1. wurtzite aluminum nitride, Sc_Al-V_N, charge +2, spin 1/2, about Cs symmetry, nucleus: N with 4 Al at 1.84 to 1.92 Å, 3.65 Å from the atom with the most spin, mean of 2 alike: PBEsol on HSE06 geometries isotropic hyperfine parameter A_iso of ¹⁴N 6.15 MHz, nitrogen-14 anisotropic hyperfine parameter (A∥ − a)/2 2.01 MHz, ¹⁴N NQCC 0.47 MHz, net unpaired spin inside the atomic Voronoi polyhedron 0.040 electrons
2. α-gallium nitride, Al_Ga-Li_Ga, charge -1, spin 1/2, about C1 symmetry, nucleus: N with 3 Ga at 1.94 Å, with the most spin: DD-PBE0 on HSE06 geometries isotropic hyperfine parameter A_iso of ¹⁴N 27.0 MHz, nitrogen-14 anisotropic hyperfine parameter (A∥ − a)/2 35.2 MHz, ¹⁴N NQCC 4.02 MHz, net unpaired spin inside the atomic Voronoi polyhedron 0.754 electrons